compound & case & functional & remark & result \\
\hline
baddeleyite-type hafnium oxide & N at the O position paired with a Li interstitial defect, charge -1, spin 1/2, on the O site with 4 Hf at a mean 2.20 Å, about C1 symmetry, nucleus: Hf with 7 O at 2.04 to 2.26 Å, 5.76 Å from the atom with the most spin & HSE06 & this charge is never the stable one & net unpaired spin inside the atomic Voronoi polyhedron 0.014 electrons; integrated s spin density inside the atomic PAW sphere 0.001 electrons; d-projected spin magnetization within the atom's PAW sphere 0.013 electrons \\
4H-silicon carbide & Sc at the Si position paired with vanadium at the Si position, 4H polytype, charge -1, spin 1/2, on the quasi-cubic site of Si and the quasi-cubic site of Si, about C1 symmetry, nucleus: Si with 4 C at 1.87 to 1.90 Å, 3.05 Å from the atom with the most spin, mean of 2 alike & r2SCAN on HSE06 geometries & - & net unpaired spin inside the atomic Voronoi polyhedron 0.010 electrons \\